DFT results

We ran r2SCAN+rVV10 shifted to the HSE06 gap on Cs$_{2}$NpPuSe$_{4}$ (P2/m, #10) and found that its refractive index at 589 nm nearly normal to the bc plane is 2.24, its RI at 589 nm (3° from the c axis) is 2.35 and its n$_{b}$(589 nm) is 2.71.

When Cs2Cd2Po2S (C2/m) is calculated with r2SCAN shifted to the HSE06 gap+SOC, the RI at 589 nm (49° from the c axis) is 2.76, the n(589 nm) at 17° from the a axis is 2.80 and the n$_{b}$(589 nm) is 3.24.

When KZC (K$_{2}$ZnCl$_{4}$) (Pnma, #62) is calculated with r2SCAN+rVV10 shifted to the HSE06 gap, the n (E ∥ a, λ = 589 nm) is 1.66, the n$_{b}$(589 nm) is 1.64 and the refractive index along the c axis at 589 nm is 1.64.

When PbVF$_{7}$ (P$\bar{1}$, #2) is calculated with r2SCAN+rVV10 shifted to the HSE06 gap, the n(589 nm) at 34° from the a axis is 1.97, the n(589 nm, E nearly ⊥ ac) is 1.99 and the RI at 589 nm (21° from the c axis) is 2.01.